Simulation summary

Compound & Space group & System & Method & Energy relative to the Cm order with 44% unlike pairs [meV/atom] \\
\hline
In$_4$Se$_5$S$_3$ & Cm, No. 8 & Cm atomic arrangement with 52% mixed pairs & r2SCAN+D3(BJ) & -3.324 \\